First-principles data

When a neutral As vacancy (V_As) in yttrium copper arsenide (YCu2As2) (P-3m1, no. 164) (relative to the pure elements, supercell of 30 atoms) is calculated with PBEsol, the defect formation energy is 2.43 eV.

We ran PBEsol on a neutral Si vacancy (V_Si) (site 2 of 3) in a sheet of SiAs (As-rich limit, 36-atom supercell) and found that its defect formation energy is 1.88 eV.

We ran PBEsol on a neutral S vacancy (next to 2 Mo and 1 Nb) in a sheet of NbW2Mo2S10 (30-atom cell, from the pure elements) and found that its defect formation energy is 2.92 eV.

When a neutral Pd vacancy in Mg4Pd3 (R-3) (28-atom cell, Mg-rich) is calculated with PBEsol, the defect formation energy is 0.17 eV.

When a neutral Sn vacancy (V_Sn) (site 1 of 6) in Sn6GeSi3 (R3m, no. 160) (relative to the pure elements, supercell of 30 atoms) is calculated with r2SCAN (remark: doubtful: a label or description may not fit the structure that was computed), the defect formation energy is 2.79 eV.

We ran LDA on a neutral S vacancy (V_S) (site 8 of 8) in tantalum niobium tungsten sulfide (Ta2NbWS8) (P3m1, no. 156) (relative to the pure elements, supercell of 48 atoms) (remark: doubtful: it includes the strain energy of another functional's geometry) and found that its defect formation energy is 4.10 eV.

When a neutral Co vacancy (V_Co) (9-fold site) in niobium cobalt telluride (NbCo2Te3) (P2_1/m, no. 11) (relative to the pure elements, supercell of 24 atoms) is calculated with r2SCAN+rVV10, the defect formation energy is 0.41 eV.

When a neutral N vacancy in Ti5Al2C2N (R-3m) (40-atom cell, from the pure elements) is calculated with PBEsol, the defect formation energy is 5.01 eV.

We ran PBEsol on a neutral La vacancy (V_La) in lanthanum zirconium germanide (LaZrGe) (I4/mmm, no. 139) (relative to the pure elements, supercell of 30 atoms) and found that its defect formation energy is 2.92 eV.

When a neutral C vacancy in Nb2MoCN2 (P3m1) (24-atom cell, from the pure elements) is calculated with optB88-vdW (remark: doubtful: it includes the strain energy of another functional's geometry), the defect formation energy is 2.70 eV.

When a neutral N vacancy (V_N) (next to 1 Ga, 1 Si and 2 Zn) in Zn3Ga2Si3N8 (Cmm2, no. 35) (relative to the pure elements, supercell of 32 atoms) is calculated with r2SCAN+D4, the defect formation energy is 3.48 eV.

We ran r2SCAN on a neutral P vacancy (V_P) (site 2 of 2) in B4P2AsSb (R3m, no. 160) (relative to the pure elements, supercell of 72 atoms) and found that its defect formation energy is 5.66 eV.

We ran PBEsol on neutral antisite La on the Al sublattice (La_Al) in lanthanum zinc aluminum silicide (LaZnAl2Si) (I4mm, no. 107) (relative to the pure elements, supercell of 25 atoms) and found that its defect formation energy is 1.74 eV.

When a neutral S vacancy (V_S) (site 3 of 4) in niobium tungsten molybdenum sulfide (NbW2MoS8) (Pmm2, no. 25) (relative to the pure elements, supercell of 24 atoms) is calculated with rSCAN (remark: doubtful: it includes the strain energy of another functional's geometry), the defect formation energy is 2.55 eV.

When a neutral Ge vacancy (V_Ge) (9-fold site) in Ca5Ge3H (I4/mcm, no. 140) (relative to the pure elements, supercell of 36 atoms) is calculated with PBEsol (remark: doubtful: it relaxed to a cell whose proportions differ from the given one's by over 8%), the defect formation energy is 1.29 eV.

We ran AM05 on a neutral Cu interstitial in Pb6STe5 (P-1) (24-atom cell, from the pure elements) (remark: doubtful: it includes the strain energy of another functional's geometry) and found that its defect formation energy is 0.94 eV.